V5Ba5O14 in P1; r2SCAN+U; 5p-projected electron count per Ba site in the occupied bands 5.9; Ba 5p-band center vs. EF (occupied states) -12.77 eV; 3d-projected electron count per V site in the occupied bands 3.1; V 3d-band center vs. EF (occupied states) -3.81 eV; 2p-projected electron count per O site in the occupied bands 5.0; O 2p-band center vs. EF (occupied states) -4.38 eV
Ag4SeF2 in Fdd2; r2SCAN meta-GGA; 4d-projected electron count per Ag site in the occupied bands 9.9; Ag 4d-band center vs. EF (occupied states) -3.29 eV; 4p-projected electron count per Se site in the occupied bands 4.8; Se 4p-band center vs. EF (occupied states) -3.28 eV; 2p-projected electron count per F site in the occupied bands 5.7; F 2p-band center vs. EF (occupied states) -4.66 eV